{"compound": "orthorhombic Rb2PdTe2", "space_group": "Immm", "method": "HSE06 hybrid DFT", "calculated band gap [eV]": 1.10}
{"compound": "tetragonal LaCoIrGe2", "space_group": "I-4m2", "method": "BLYP", "density of electronic states g(E) within roughly 0.2 eV on either side of the Fermi level [states/eV per atom]": 0.722}
{"compound": "orthorhombic MgZn4SeTe4", "space_group": "Imm2", "method": "r2SCAN meta-GGA", "electron effective mass m* [m₀]": 0.14}
{"compound": "orthorhombic Hf3ZrC2N2", "space_group": "Cmmm", "method": "PET-OMat-S (machine-learned potential)", "enthalpy of formation [eV atom⁻¹]": -1.46}